We ran HSE06 ΔSCF on r2SCAN+rVV10 geometries on a Cl atom (bonded to Si) of intact adsorbed SiHCl3 on bare TiO2 anatase (101) surface (areal coverage of 0.86 per square nanometer) (remark: not checked against measurements; at best metastable, as a reacted form is lower) and found that its E_B(Cl 2p3/2) − E_B(Cl 2p3/2, Cl bonded to Si in SiHCl3 gas) is -0.41 eV.
We ran HSE06 + a hydrogenic model with r2SCAN's band mass on Li on Ge's site in Ge4SeS3 in P-1 (an ordered alloy, on the 2i site with 3 S neighbours at a mean 2.44 Å) (remark: not checked against measurements) and found that its (-/0) charge transition level above the VBM is 0.04 eV and its (-/0) charge transition level below the CBM is 1.59 eV.